DFT results

formula & space group & lab value & method & remark & compression modulus [GPa] \\
\hline
Sr₄SeS₃ & Pm3̄m, cubic & - & DFT-PBEsol & - & 51 \\
GaY₃N₄ & P4̄3m, cubic & - & DFT-PBE & - & 116 \\
LiAg₂Al & Fm3̄m, cubic & - & PET-MAD-S 1.6 (machine-learned potential) & - & 78 \\
ZrSiO₄ & Cmmm, orthorhombic & ZrSiO4 (zircon, I41/amd): bulk modulus = 225 GPa & DFT-PBEsol & - & 248 \\
InScSe₃ & P6₃/mmc, hexagonal & - & DFT (LDA) & - & 66 \\
LiSr₂CBr & P4/mmm, tetragonal & - & PET-OMAD-S (machine-learned potential) & - & 31 \\
L21 Ni₂MnSi & - & - & revPBE & - & 174 \\
HfZr₃S₈ & P4/mmm, tetragonal & - & MACE-MPA-0 (machine-learned potential) & - & 103 \\
NbGe₂ & I4/mmm, tetragonal & - & DFT-PBEsol & - & 156 \\
ZnReN₂ & P6₃/mmc, hexagonal & - & PET-MAD-S 1.6 (machine-learned potential) & doubtful: it relaxed to a cell whose proportions differ from the given one's by over 8% & 260 \\
Si₃GeSn₂ & Imm2, orthorhombic & - & MACE-MPA-0 (machine-learned potential) & - & 69 \\
Cd2C & Fm-3m & - & DFT (LDA) & - & 112 \\
SrAlSnH & P3m1, trigonal & - & PET-OMAD-S (machine-learned potential) & - & 42 \\
RuCo₂PtSi₈ & P4/mmm, tetragonal & - & MACE-MPA-0 (machine-learned potential) & - & 165 \\
TiSiC₂ & R3m, rhombohedral & - & PET-OMat-S (machine-learned potential) & - & 172 \\
AlGa₂Sb₃ & P3m1, trigonal & - & DFT-r2SCAN & - & 54 \\
Hg₃Bi₂ & P3̄m1, trigonal & - & PET-OMAD-S (machine-learned potential) & doubtful: it relaxed to a cell whose proportions differ from the given one's by over 8% & 33 \\
WSiC₂ & Cm, monoclinic & - & SevenNet-0 (machine-learned potential) & - & 254 \\
ZrGeO₄ & P4/nbm, tetragonal & ZrGeO4 (I41/a): bulk modulus = 238 GPa & rigid-ion Morse (force field) & - & 262 \\
SnSi₃Ge₄ & P4̄3m, cubic & - & GFN1-xTB (tight binding) & - & 75 \\
InGaAsBi & R3m, rhombohedral & - & DFT-PBEsol & - & 48 \\
diamond cubic Si & - & bulk modulus = 99 GPa (diamond) & CHGNet 0.3.0 (machine-learned potential) & - & 71 \\
Na₃SI & Pm3̄m, cubic & - & r2SCAN+D4 & - & 21 \\
Ta₃NbC₄ & P2/c, monoclinic & - & SevenNet-l3i5 (machine-learned potential) & - & 317 \\